- AlIn2As3 [Cm, No. 8]: r2SCAN meta-GGA (remark: doubtful) heat of formation -0.11 eV per atom
- silver tetrathioarsenate (Ag3AsS4) [Pmn21, No. 31]: r²SCAN-L heat of formation -0.16 eV per atom
- ZnMg3O4 [Pm, No. 6]: r²SCAN+D3(BJ)-ATM heat of formation -2.58 eV per atom
- Cu2Au3La [P6/mmm, No. 191]: optB88-vdW (remark: doubtful: it includes the strain energy of another functional's geometry) heat of formation -0.33 eV per atom
- Ga2Ir [Immm, No. 71]: HSE06 hybrid DFT heat of formation -0.49 eV per atom
- Zr2CaSO8 [Cmmm, No. 65]: MACE-MPA-0 (machine-learned potential) heat of formation -2.42 eV per atom
- W5Ta3 [Cmmm, No. 65]: SCAN+rVV10 (remark: doubtful: it includes the strain energy of another functional's geometry) heat of formation -0.10 eV per atom
- ZnMgO2 [I-42d, No. 122]: r2SCAN meta-GGA heat of formation -2.23 eV per atom